DFT results

A surface Si atom (bonded to 2 O and N, and to O of the adsorbate; 1.7 Å below the adsorbate-free surface's top heavy atom) beside reacted O3 (split into O2 (on Si) and H2NO (with NH2 from the slab, with no bond to the surface)) on amorphous Si₂N₂O surface with NH₂, OH and NH densities of 1.7, 3.4 and 3.4 nm⁻², respectively (adsorbed at an areal density of 0.85/nm²) was studied in r2SCAN+rVV10 (remark: one small patch, and a learned potential made the glass; the surface is metastable, as it has a lower form; other products may be lower), where its length of the shortest silicon–oxygen bond equals 1.62 Å, its max. Si-O bond distance equals 1.63 Å, its bond distance R(Si–N) equals 1.71 Å and its interatomic distance of the Si-O bond (substrate to adsorbate) equals 1.68 Å.